Simulation summary

| Formula | System | Theory | Result |
|---|---|---|---|
| OH-terminated α-cristobalite SiO₂(101) with 4.9 OH nm⁻² as single silanols | reaction O-WCl5* + H → O-WCl4* + HCl (ligand's removal by a hydrogen atom; following O-H* + WCl6 → O-WCl5* + HCl; the grafted W is bonded to one O of the surface), in-plane supercell area of 1.63 nm² | r2SCAN+rVV10 | outward dipole moment change Δμ per cell after the reaction step, relative to the surface before it, excluding any gas-phase product -0.01 e Å |
| Ge(111), with one H on each top Ge atom | etch step (*Ge)GeCl3 + H2O(g) → *GeH + GeCl3(OH)(g) (H2O breaking the last Ge-Ge back bond), 1.25 nm² cell | r2SCAN+rVV10 | change in the slab's outward dipole per simulation cell on going from the unreacted surface to the saddle point 0.64 e Å; Hirshfeld charge of the reacting O in the TS -0.16 e; Hirshfeld charge of the reacting H in the TS 0.06 e; outward surface dipole change per cell from before to after the step, with any gas-phase product removed 0.45 e Å |